HSE06 hybrid DFT predicts that Tc on Hf's site in monoclinic HfO2 [P21/c] (net spin 1 μB at charge -4 and 0 μB at charge -5) (remark: one charge is never the lowest (negative U); such values missed their lab check) has a Franck–Condon relaxation energy in charge state -4 after a vertical transition from charge state -5 of 0.86 eV, a Huang–Rhys factor S for relaxation in charge state -4 from the geometry of charge state -5 of 23, an effective mode energy in charge state -4, one-dimensional -4/-5 configuration coordinate of 29 meV, a Franck–Condon relaxation energy in charge state -5 after a vertical transition from charge state -4 of 0.81 eV, a Huang–Rhys factor S for relaxation in charge state -5 from the geometry of charge state -4 of 22 and an effective mode energy in charge state -5, one-dimensional -4/-5 configuration coordinate of 28 meV.